- PbWO4 (101) (scheelite structure)–Os (0001) interface: r²SCAN+rVV10 equilibrium interfacial distance d0 2.09 angstrom
- YAlO3 (001) (orthorhombic perovskite structure)–Pt (111) interface: r²SCAN+rVV10 equilibrium interfacial distance d0 1.95 angstrom
- HfO2 (100) (polar orthorhombic hafnia structure)–Sn (100) interface: r²SCAN+rVV10 equilibrium interfacial distance d0 2.55 angstrom
- Au(001) on Si-ended La2SiO5(010) (X1 oxyorthosilicate structure): r²SCAN+rVV10 equilibrium interfacial distance d0 2.05 angstrom
- CaO (001) (rock salt structure)–Au (111) interface: r²SCAN+rVV10 equilibrium interfacial distance d0 2.79 angstrom
- CoO-ended PtCoO2 (01−11) (delafossite structure)–TiAl (101) interface: r²SCAN+rVV10 equilibrium interfacial distance d0 1.14 angstrom
- ZrSi2 (111) (C49 structure)–Pd (111) interface: r²SCAN+rVV10 equilibrium interfacial distance d0 1.43 angstrom
- Pt(111) on W2C(111) (ζ-Fe2N structure): r²SCAN+rVV10 equilibrium interfacial distance d0 1.75 angstrom
- In2O3 (110) (bixbyite structure)–Ni (111) interface: r²SCAN+rVV10 equilibrium interfacial distance d0 1.49 angstrom
- Nb2O5 (111) (B-type pentoxide structure)–Pd (111) interface: r²SCAN+rVV10 equilibrium interfacial distance d0 1.88 angstrom
- BaF2 (110) (fluorite structure)–Al (111) interface: r²SCAN+rVV10 equilibrium interfacial distance d0 2.18 angstrom
- MoO2 (−101) (tugarinovite structure)–Ta (110) interface: r²SCAN+rVV10 equilibrium interfacial distance d0 0.99 angstrom
- LaScO3 (100) (orthorhombic perovskite structure)–Cu (111) interface: r²SCAN+rVV10 equilibrium interfacial distance d0 1.80 angstrom
- SiO2 (101) (α-cristobalite structure)–Ag (111) interface: r²SCAN+rVV10 equilibrium interfacial distance d0 2.63 angstrom
- YF3 (111) (β-YF3 structure)–Ru (0001) interface: r²SCAN+rVV10 equilibrium interfacial distance d0 2.05 angstrom
- MgTiO3 (10−14) (ilmenite structure)–Zn (0001) interface: r²SCAN+rVV10 equilibrium interfacial distance d0 2.10 angstrom
- Pb(111) on LaInO3(010) (orthorhombic perovskite structure): r²SCAN+rVV10 equilibrium interfacial distance d0 2.01 angstrom
- HfO2 (110) (polar orthorhombic hafnia structure)–Pd (001) interface: r²SCAN+rVV10 equilibrium interfacial distance d0 2.08 angstrom
- BaO-ended BaZrO3 (001) (cubic perovskite structure)–Re (0001) interface: r²SCAN+rVV10 (remark: the interface didn't stay intact) equilibrium interfacial distance d0 2.50 angstrom
- HfSiO4 (100) (zircon structure)–Pb (001) interface: r²SCAN+rVV10 equilibrium interfacial distance d0 2.53 angstrom
- SrO-ended SrTiO3 (001) (cubic perovskite structure)–TiAl (101) interface: r²SCAN+rVV10 (remark: the interface didn't stay intact) equilibrium interfacial distance d0 2.31 angstrom
- B-ended ScB2 (0001) (aluminium diboride structure)–Pd (111) interface: r²SCAN+rVV10 equilibrium interfacial distance d0 1.88 angstrom
- LiTaO3 (10−10) (lithium niobate structure)–Au (111) interface: r²SCAN+rVV10 equilibrium interfacial distance d0 2.19 angstrom
- TiN(001) on NaCl(110) (rock salt structure): r²SCAN+rVV10 equilibrium interfacial distance d0 2.87 angstrom